DFT results

A neutral Ba self-interstitial (Ba<sub>i</sub>) in trigonal BaIrAlO<sub>6</sub> (space group P312, #149) (calculated in a cell of 54 atoms) was studied in r2SCAN, where its maximum host-atom displacement equals 0.556 Å. A neutral Sr monovacancy (VSr) (next to 4 Cu and 10 Sn) in monoclinic Sr<sub>3</sub>Cu<sub>2</sub>Sn<sub>7</sub> (space group P2/m, #10) (calculated in a cell of 24 atoms) was studied in PBEsol, where its mean density of states in a window of roughly ±0.4 eV centred on E<sub>F</sub> equals 0.427 states/eV per atom. A Mg-on-Zn substitution (MgZn) in tetragonal Ti<sub>2</sub>Ir<sub>2</sub>Co<sub>2</sub>ZnIn (space group P-4m2, #115) (1 out of 4) was studied in r2SCAN, where its a-axis lattice constant equals 4.321 Å, its c-axis length equals 6.127 Å, its mean dopant–neighbour distance over the 8 closest atoms equals 2.631 Å and its per-atom volume change ΔV/V<sub>0</sub> equals 0.608 %. Within HSE06, orthorhombic In<sub>2</sub>BiTe(001) surface (space group Cmcm, #63) (d<sub>slab</sub> = 12.3 Å) is found to have a theoretical bandgap of 0.27 eV. A Re-on-Zr substitution (ReZr) (4-fold site) in tetragonal Zr<sub>3</sub>GeO<sub>8</sub> (space group I-42m, #121) (with 8.33% rhenium) was studied in DD-r²SCANH, where its theoretical ε(lowest unoccupied) − ε(highest occupied) equals 2.464 eV and its net spin magnetic moment per cell equals 1 μB. monoclinic gadolinium pyrosilicate(010) surface (space group P2<sub>1</sub>/c, #14) (d<sub>slab</sub> = 5.5 Å) was studied in HSE06, where its conduction band minimum below the vacuum level equals 1.80 eV. monoclinic TbHO<sub>2</sub>(010) surface (d<sub>slab</sub> = 3.6 Å) was studied in HSE06, where its max. atomic spin moment m<sub>s</sub> equals 5.880 μB. Within EAM (force field), orthorhombic Ni<sub>6</sub>Co<sub>3</sub>Cu<sub>2</sub>Al (space group Immm, #71) is found to have a transverse acoustic velocity v<sub>T</sub> in polycrystalline form of 2.771 km/s and a Debye temperature from elastic wave velocities of 409.6 K.